- orthorhombic ordered Mg₁.₅Zn₀.₅Ga (Cmmm): r2SCAN meta-GGA electric field gradient Vzz at Zn -0.66 ×10²¹ V/m², ηQ(Zn) 0.36, magnitude of the Zn quadrupole coupling constant 1.94 MHz, highest Zn NQR frequency 0.569 MHz, electric field gradient Vzz at Ga -3.02 ×10²¹ V/m², ηQ(Ga) 0.09
- CuAlGeS4 (I-4): r2SCAN meta-GGA electric field gradient Vzz at S 13.1 ×10²¹ V/m², ηQ(S) 0.76, magnitude of the S quadrupole coupling constant 22.0 MHz, highest S NQR frequency 12.0 MHz
- C8H24F6N7NiP (P-1): r2SCAN+rVV10 electric field gradient Vzz at Ni -6.13 ×10²¹ V/m², ηQ(Ni) 0.63, magnitude of the Ni quadrupole coupling constant 24.0 MHz, highest Ni NQR frequency 12.8 MHz, electric field gradient Vzz at P -0.079 ×10²¹ V/m², ηQ(P) 0.87
- monoclinic Cs₃KTc₂O₈ (C2/m): r2SCAN meta-GGA electric field gradient Vzz at K -1.65 ×10²¹ V/m², ηQ(K) 0.07, magnitude of the K quadrupole coupling constant 2.41 MHz, highest K NQR frequency 1.20 MHz, electric field gradient Vzz at Tc 13.4 ×10²¹ V/m², ηQ(Tc) 0.10
- monoclinic AgCuInF₆ (C2/c): r2SCAN+U electric field gradient Vzz at In 5.77 ×10²¹ V/m², ηQ(In) 0.39, magnitude of the In quadrupole coupling constant 108 MHz, highest In NQR frequency 17.7 MHz
- orthorhombic La₂CuGe₃ (Fmmm): r2SCAN meta-GGA electric field gradient Vzz at Cu 1.13 ×10²¹ V/m², ηQ(Cu) 0.29, magnitude of the Cu quadrupole coupling constant 6.03 MHz, highest Cu NQR frequency 3.06 MHz
- monoclinic Ba₂EuAlO₅ (P2₁): r2SCAN meta-GGA electric field gradient Vzz at Al -1.17 ×10²¹ V/m², ηQ(Al) 0.50, magnitude of the Al quadrupole coupling constant 4.15 MHz, highest Al NQR frequency 1.19 MHz
- orthorhombic YGaAl₂ (Cmcm): r2SCAN meta-GGA electric field gradient Vzz at Al -0.84 ×10²¹ V/m², ηQ(Al) 0.97, magnitude of the Al quadrupole coupling constant 2.96 MHz, highest Al NQR frequency 0.788 MHz
- CaAuCdIn (Cmc21): r2SCAN meta-GGA electric field gradient Vzz at In -5.78 ×10²¹ V/m², ηQ(In) 0.60, magnitude of the In quadrupole coupling constant 108 MHz, highest In NQR frequency 17.5 MHz
- trigonal MgPaSbO₆ (P3̄1c): r2SCAN meta-GGA electric field gradient Vzz at Sb 2.22 ×10²¹ V/m², ηQ(Sb) 0.00, magnitude of the Sb quadrupole coupling constant 29.2 MHz, highest Sb NQR frequency 8.76 MHz, electric field gradient Vzz at O 7.85 ×10²¹ V/m², ηQ(O) 0.45
- monoclinic ordered Ta₂.₅Nb₂.₅W (C2/m): r2SCAN meta-GGA electric field gradient Vzz at W 1.59 ×10²¹ V/m², ηQ(W) 0.83
- monoclinic MgH₂F₆ (C2/c): r2SCAN meta-GGA electric field gradient Vzz at Mg -0.51 ×10²¹ V/m², ηQ(Mg) 0.07, magnitude of the Mg quadrupole coupling constant 2.48 MHz, highest Mg NQR frequency 0.743 MHz, electric field gradient Vzz at H 1.70 ×10²¹ V/m², ηQ(H) 0.04
- trigonal Y₂H₂S (P3̄m1): r2SCAN meta-GGA electric field gradient Vzz at Y -0.45 ×10²¹ V/m², ηQ(Y) 0.00, electric field gradient Vzz at H 0.06 ×10²¹ V/m², ηQ(H) 0.00, magnitude of the H quadrupole coupling constant 0.0044 MHz, highest H NQR frequency 0.0033 MHz
- Sc6Pt5In (Cmmm): r2SCAN meta-GGA electric field gradient Vzz at In -4.83 ×10²¹ V/m², ηQ(In) 0.96, magnitude of the In quadrupole coupling constant 90.1 MHz, highest In NQR frequency 13.8 MHz
- monoclinic CsAg₂AtCl₂ (P2₁/m): r2SCAN+rVV10 electric field gradient Vzz at At 79.2 ×10²¹ V/m², ηQ(At) 0.21
- monoclinic La(SO₄)Cl (P2₁/c): r2SCAN meta-GGA electric field gradient Vzz at La 11.6 ×10²¹ V/m², ηQ(La) 0.25, magnitude of the La quadrupole coupling constant 57.8 MHz, highest La NQR frequency 12.3 MHz, electric field gradient Vzz at S 1.47 ×10²¹ V/m², ηQ(S) 0.94